{"formula": "HfCoNiSi2", "sg": "I-4m2", "xc": "GGA-PBE", "cell volume per atom [A^3/atom]": 13.5}